Calculated properties

Q: What does RPBE on r2SCAN+rVV10 geometries give for an orthorhombic (Pca2_1) Hf0.5Zr0.5O2(001) ferroelectric capacitor with Mo(110) electrodes at zero bias (8 cation planes thick, ordered alloy, bcc Mo strained to fit the film, single domain, polarization counted from cubic fluorite, with Si in place of all the outermost cations at its top interface) (remark: not checked against measurements; an interface reacted)?
A: The interface-averaged electron Schottky barrier in the up-polarized state minus that in the down-polarized state is -0.26 eV and the energy asymmetry between the polar states, E(P_up) − E(P_down) is 0.34 J m⁻².